[r²SCAN] tetragonal ScMgAg (space group No. 107): scandium 3d occupation number per atom = 2.0, occupied Sc 3d band center relative to the Fermi level = -1.29 eV, silver 4d occupation number per atom = 9.8, occupied Ag 4d band center relative to the Fermi level = -5.35 eV
[r2SCAN+U+rVV10] orthorhombic KCoBr4 (space group No. 70): potassium 3p occupation number per atom = 6.0, occupied K 3p band centre relative to the VBM = -11.89 eV, cobalt 3d occupation number per atom = 7.1, occupied Co 3d band centre relative to the VBM = -4.20 eV, bromine 4p occupation number per atom = 5.5, occupied Br 4p band centre relative to the VBM = -1.24 eV
[r2SCAN+U] CoB2O4 (space group C2/c): cobalt 3d occupation number per atom = 7.2, occupied Co 3d band centre relative to the VBM = -2.57 eV, boron 2p occupation number per atom = 1.0, occupied B 2p band centre relative to the VBM = -6.22 eV, oxygen 2p occupation number per atom = 5.0, occupied O 2p band centre relative to the VBM = -4.19 eV
[r²SCAN] tetragonal HfMnIn5 (space group No. 123): indium 5p occupation number per atom = 2.1, occupied In 5p band center relative to the Fermi level = -3.70 eV
[r²SCAN] Cr2Mn3Ga (space group P4/mmm): chromium 3d occupation number per atom = 5.1, occupied Cr 3d band center relative to the Fermi level = -2.70 eV, manganese 3d occupation number per atom = 5.6, occupied Mn 3d band center relative to the Fermi level = -3.55 eV, gallium 4s occupation number per atom = 1.3, occupied Ga 4s band center relative to the Fermi level = -7.32 eV
[r2SCAN+U] rhombohedral In2GaCrO6 (space group No. 146): indium 5s occupation number per atom = 0.5, occupied In 5s band centre relative to the VBM = -5.43 eV, indium 5p occupation number per atom = 0.7, occupied In 5p band centre relative to the VBM = -3.83 eV, gallium 4s occupation number per atom = 0.5, occupied Ga 4s band centre relative to the VBM = -6.50 eV
[r²SCAN] tetragonal Hf3Pt4Bi2Sb2 (space group No. 121): bismuth 6p occupation number per atom = 3.6, occupied Bi 6p band centre relative to the VBM = -3.01 eV, antimony 5s occupation number per atom = 1.6, occupied Sb 5s band centre relative to the VBM = -10.10 eV, antimony 5p occupation number per atom = 3.5, occupied Sb 5p band centre relative to the VBM = -3.74 eV
[r2SCAN+rVV10] tetragonal Rb5PdAuO2 (space group No. 123): oxygen 2p occupation number per atom = 5.3, occupied O 2p band center relative to the Fermi level = -2.11 eV
[r2SCAN+U] orthorhombic Tl2CuCl3F (space group No. 71): thallium 6s occupation number per atom = 1.9, occupied Tl 6s band centre relative to the VBM = -3.23 eV, thallium 6p occupation number per atom = 0.6, occupied Tl 6p band centre relative to the VBM = -2.53 eV, copper 3d occupation number per atom = 9.2, occupied Cu 3d band centre relative to the VBM = -3.92 eV
[r²SCAN] tetragonal Cu2CoSnSe4 (space group No. 82): copper 3d occupation number per atom = 9.8, occupied Cu 3d band centre relative to the VBM = -2.00 eV, cobalt 3d occupation number per atom = 7.5, occupied Co 3d band centre relative to the VBM = -2.78 eV, tin 5s occupation number per atom = 1.4, occupied Sn 5s band centre relative to the VBM = -8.32 eV
[r²SCAN] monoclinic Yb2CuGe6 (space group No. 12): germanium 4s occupation number per atom = 1.3, occupied Ge 4s band center relative to the Fermi level = -8.60 eV, germanium 4p occupation number per atom = 2.7, occupied Ge 4p band center relative to the Fermi level = -3.23 eV
[r2SCAN+U] LaTiF6 (space group Immm): fluorine 2p occupation number per atom = 5.5, occupied F 2p band centre relative to the VBM = -5.70 eV
[r²SCAN] hexagonal Hf6FeGe2 (space group No. 189): germanium 4p occupation number per atom = 3.1, occupied Ge 4p band center relative to the Fermi level = -2.95 eV
[r²SCAN] hexagonal YbSi2 (space group No. 191): ytterbium 5d occupation number per atom = 2.2, occupied Yb 5d band center relative to the Fermi level = -4.02 eV, ytterbium 4f occupation number per atom = 13.7, occupied Yb 4f band center relative to the Fermi level = -0.68 eV, silicon 3p occupation number per atom = 2.8, occupied Si 3p band center relative to the Fermi level = -4.36 eV
[r²SCAN] WNi3Rh (space group P21/m): tungsten 5d occupation number per atom = 5.0, occupied W 5d band center relative to the Fermi level = -3.56 eV, nickel 3d occupation number per atom = 8.8, occupied Ni 3d band center relative to the Fermi level = -2.22 eV, rhodium 4d occupation number per atom = 8.3, occupied Rh 4d band center relative to the Fermi level = -3.31 eV
[r2SCAN+rVV10] monoclinic Ra4SnI4 (space group No. 12): tin 5s occupation number per atom = 1.7, occupied Sn 5s band centre relative to the VBM = -5.86 eV, tin 5p occupation number per atom = 4.5, occupied Sn 5p band centre relative to the VBM = -0.44 eV, iodine 5p occupation number per atom = 5.8, occupied I 5p band centre relative to the VBM = -4.27 eV
[r²SCAN] pyrochlore Bi2Zr2O7: bismuth 6s occupation number per atom = 1.9, occupied Bi 6s band centre relative to the VBM = -8.10 eV, bismuth 6p occupation number per atom = 1.2, occupied Bi 6p band centre relative to the VBM = -3.52 eV, zirconium 4d occupation number per atom = 1.7, occupied Zr 4d band centre relative to the VBM = -2.92 eV
[r2SCAN+rVV10] C15H13N3O5SZn (space group P-1): carbon 2p occupation number per atom = 2.8, occupied C 2p band centre relative to the VBM = -4.91 eV, oxygen 2p occupation number per atom = 5.0, occupied O 2p band centre relative to the VBM = -2.83 eV, sulfur 3p occupation number per atom = 1.2, occupied S 3p band centre relative to the VBM = -5.99 eV
[r2SCAN+U+rVV10] CuFeIBr3 (space group P1): copper 3d occupation number per atom = 9.8, occupied Cu 3d band centre relative to the VBM = -0.91 eV, iron 3d occupation number per atom = 6.0, occupied Fe 3d band centre relative to the VBM = -6.05 eV, iodine 5p occupation number per atom = 5.4, occupied I 5p band centre relative to the VBM = -2.20 eV
[r²SCAN] La2Zn3Ga4Al (space group P-4m2): lanthanum 5d occupation number per atom = 2.4, occupied La 5d band center relative to the Fermi level = -2.41 eV, lanthanum 4f occupation number per atom = 0.2, occupied La 4f band center relative to the Fermi level = -1.62 eV, zinc 3d occupation number per atom = 9.9, occupied Zn 3d band center relative to the Fermi level = -7.69 eV
[r2SCAN+U] cubic Sr4MgFe3O12 (space group No. 229): iron 3d occupation number per atom = 5.6, occupied Fe 3d band center relative to the Fermi level = -5.63 eV, oxygen 2p occupation number per atom = 5.1, occupied O 2p band center relative to the Fermi level = -2.28 eV
[r²SCAN] tetragonal LuNi2Ge2 (space group No. 139): lutetium 5d occupation number per atom = 2.2, occupied Lu 5d band center relative to the Fermi level = -3.18 eV, lutetium 4f occupation number per atom = 14, occupied Lu 4f band center relative to the Fermi level = -5.19 eV, nickel 3d occupation number per atom = 8.9, occupied Ni 3d band center relative to the Fermi level = -2.17 eV
[r²SCAN] monoclinic RhPt3Ge4 (space group No. 6): germanium 4p occupation number per atom = 2.7, occupied Ge 4p band center relative to the Fermi level = -4.48 eV
[r²SCAN] hexagonal LaYIn6 (space group No. 187): lanthanum 5d occupation number per atom = 2.5, occupied La 5d band center relative to the Fermi level = -2.22 eV, lanthanum 4f occupation number per atom = 0.2, occupied La 4f band center relative to the Fermi level = -1.19 eV, yttrium 4d occupation number per atom = 2.2, occupied Y 4d band center relative to the Fermi level = -2.14 eV